Calculated properties

Compound, Theory, Stark shift of the gap [meV]
H|Ge1Si1|H at −1% strain with 8.5×10¹² holes per cm², r²SCAN, 60